DFT results

cubic HfCu4S4 (space group P-43m) was studied in r²SCAN, where its ΔE_f equals -0.69 eV/atom.
Within r²SCAN, rhombohedral ReLaN3 (space group R-3c) is found to have a ΔE_f of -0.94 eV/atom.
cubic Cd4Zr3Sc (space group Im-3m) was studied in GGA-PBE, where its smallest principal plasma frequency equals 2.66 eV, its ħω_p (largest principal component) equals 2.66 eV, its square root of the Fermi-surface average of v_F² equals 2.52 10⁵ m/s, its product of bulk resistivity and electron mean free path equals 19.3 10⁻¹⁶ Ω m², its ρ_0λ along the optimal transport axis equals 19.3 10⁻¹⁶ Ω m² and its ρλ along the worst axis equals 19.3 10⁻¹⁶ Ω m².
Within r²SCAN, cubic PtSr2As (space group Fm-3m) is found to have a mean atomic volume of 25.9 A^3/atom.
Within r²SCAN+rVV10, tetragonal lithium aluminum iodide (space group I-4) is found to have a net magnetic moment μ of 0.00 Bohr magnetons per atom.
orthorhombic MoI2F6 (space group Fmmm) was studied in optB86b-vdW, where its net magnetic moment μ equals 0.00 Bohr magnetons per atom.
tetragonal lithium aluminium chloride (space group I-4) was studied in DFT-LDA, where its TD-DFT optical penetration depth δ_p at λ = 30.4 nm equals 479.3 nm, its TD-DFT optical penetration depth δ_p at λ = 58.4 nm equals 13.6 nm, its R(30.4 nm) from TDDFT equals 0.24 %, its R(58.4 nm) from TDDFT equals 6.5 % and its attenuation length at λ = 30.4 nm normalized to its value at λ = 58.4 nm equals 35.2.
Ca2(CN2)F2 (space group P21/m) was studied in HSE (remark: without LO-TO splitting), where its highest optical phonon frequency at Γ equals 2093 cm-1.
hexagonal Sn2TlRh3 (space group P6/mmm) was studied in isotropic Eliashberg theory in PBEsol, where its superconducting transition temperature from isotropic Eliashberg theory equals 0.0 K.
Within r²SCAN, LiPd4InGe (space group P4/mmm) is found to have a net magnetic moment μ of 0.00 Bohr magnetons per atom.
Within r²SCAN+rVV10, tetragonal Tl3Y2O2 (space group I4/mmm) is found to have a ΔE_f of -1.99 eV/atom.
Within Boltzmann equation in PET-MAD, on a structure that the potential relaxed and DFT didn't, trigonal GaZnNaN2 (space group P3m1) (temperature: 300) is found to have a relative weight of the Wigner coherence term in κ_lat at 300 K (BTE with an ML interatomic potential) of 2 %, a proportion of heat-carrying phonon scattering due to 4-phonon interactions at 300 K (Peierls-Boltzmann equation, machine-learning force field) of 9 % and a phonon mean free path at 50% cumulative lattice thermal conductivity at 300 K (BTE, machine-learning potential) of 14.3 nm.
Within r²SCAN+rVV10, tetragonal ZrIn2Br6 (space group P4/mnc) is found to have a volumetric mass density of 4.70 g/cc, a signed distance to the hull of all other phases (positive above) of 5 meV atom⁻¹ and an E_coh per atom of 3.48 eV/atom.
Within r²SCAN+rVV10, Na2SeO4 (space group Fddd) is found to have a net magnetic moment μ of 0.00 Bohr magnetons per atom.
Within r²SCAN+rVV10, orthorhombic BeNa2Se2 (space group Ibam) is found to have a lowest optical phonon frequency of 81 cm-1, a highest Γ-point phonon frequency including LO–TO splitting of 506 cm-1 and a total hyperbolic bandwidth of 191 cm-1.
tetragonal Hg2GeS4 (space group I-42m) was studied in r²SCAN, where its volumetric mass density equals 5.61 g/cc and its E_coh per atom equals 2.67 eV/atom.
Within r²SCAN+D4, β-zirconium nitride bromide is found to have a minimum eigenvalue of the hole effective-mass tensor of 0.69 m₀, a maximum eigenvalue of the hole effective-mass tensor of 1.70 m₀, an energy separation between the highest and second-highest valence bands at the VBM k-point of 0.83 eV and an average in-plane m_h* of 1.70 m₀.
monoclinic Sn2AlLiAs4 (space group Pc) was studied in r²SCAN, where its net magnetic moment μ equals 0.00 Bohr magnetons per atom.
Within r²SCAN, of the electrons alone, at long wavelengths, tetragonal Nb3Ba2RbO10 (space group P4/mmm) is found to have a real part of the refractive index of 2.077 and a Δn of 0.198.
Within r²SCAN+rVV10, tetragonal MgTl2Br4 (space group I4/mmm) is found to have a mean atomic volume of 31.7 A^3/atom.
Within r²SCAN, trigonal Cu2CeP2 (space group P-3m1) (temperature: 600, doping: 21) is found to have an electron conductivity effective mass at n = 10²¹ cm⁻³ and 600 K of 37.38 m₀, an electron complexity factor at 600 K and n = 10²¹ cm⁻³ of 0.2, a maximum n-type power factor along the best axis at 600 K (τ = 10 fs) of 4.6 μW/(cm K²), a m*_cond (p = 10²¹ cm⁻³, T = 600 K) of 1.49 m₀, a Fermi surface complexity factor at a hole concentration of 10²¹ cm⁻³ and 600 K of 7.1 and a p-type PF_max (best axis, 600 K, τ = 10 fs) of 88.1 μW/(cm K²).
rhombohedral Re2Cs2S5 (space group R-3c) was studied in r²SCAN+rVV10, where its theoretical E_P at the smallest direct gap equals 0.00 eV.
Na2CuTaS4 (space group I-42m) was studied in r²SCAN, where its high-frequency dielectric constant equals 5.90, its lowest optical phonon frequency equals 41 cm-1, its highest Γ-point phonon frequency including LO–TO splitting equals 436 cm-1 and its vibrational frequency of sodium moving in phase with its own copies equals 121 cm-1.
Within r²SCAN+rVV10, monoclinic Be2CaCl6 (space group Cm) is found to have a net magnetic moment μ of 0.00 Bohr magnetons per atom.
Within r²SCAN+rVV10, orthorhombic Ca4SbBr5 (space group Immm) is found to have a volumetric mass density of 3.64 g/cc and an E_coh per atom of 3.92 eV/atom.
tetragonal strontium nitride fluoride (space group I4_1/amd) was studied in r²SCAN, where its net magnetic moment μ equals 0.00 Bohr magnetons per atom.
Within r²SCAN, trigonal zinc antimonate (space group P-31m) is found to have a maximum eigenvalue of the hole effective-mass tensor of 11.56 m₀, an energy separation between the highest and second-highest valence bands at the VBM k-point of 0.57 eV, a minimum vertical separation between the two lowest conduction bands near the CBM of 3.97 eV and a smallest separation ΔE_min to the next band for near-edge hole states of 0.18 eV.
Cs2NiF6 (space group Fm-3m) was studied in the Bethe-Salpeter equation (on r²SCAN's bands), where its lowest singlet exciton binding energy from the Bethe–Salpeter equation equals 4.670 eV, its splitting between the lowest singlet and the lowest bright exciton equals 2551 meV, its total oscillator strength per unit volume of the lowest-energy bright exciton equals 0.60 per nm³ and its singlet–triplet energy gap ΔE_ST equals 635.3 meV.
monoclinic Ga2InSe3 (space group C2/c) was studied in r²SCAN+rVV10, where its electron density-of-states effective mass equals 0.14 m₀, its m*_e along the lightest axis equals 0.14 m₀, its effective electron mass m_n* in the direction of largest mass equals 0.15 m₀, its splitting between the lowest and next conduction bands at the conduction band minimum equals 0.51 eV, its hole DOS mass equals 0.73 m₀ and its minimum eigenvalue of the hole effective-mass tensor equals 0.14 m₀.
monoclinic CaSbSe2I (space group C2/m) was studied in r²SCAN+rVV10, where its mean atomic volume equals 31.0 A^3/atom.
Within r²SCAN+rVV10, from the optical spectrum, tetragonal Cu2TlS2 (space group I4/mmm) is found to have a Drude plasma frequency of 2.98 eV.
Within r²SCAN+rVV10, trigonal indium(II) telluride (space group P-3m1) is found to have a net magnetic moment μ of 0.00 Bohr magnetons per atom.